Calculated properties

a (001)-oriented Pt4AgAu surface [C2/m, #12] was studied in r2SCAN, where its r²SCAN adsorption energy of C equals 4.66 eV, its DFT-r2SCAN CH3 adsorption energy equals 0.89 eV and its E_ads(C) − E_ads(CH3) (r²SCAN) equals 3.77 eV.

a (201)-oriented Mg2Pd2In surface [P4/mbm, #127] was studied in r2SCAN, where its r²SCAN adsorption energy of C equals 3.59 eV, its DFT-r2SCAN CH3 adsorption energy equals 0.74 eV and its E_ads(C) − E_ads(CH3) (r²SCAN) equals 2.84 eV.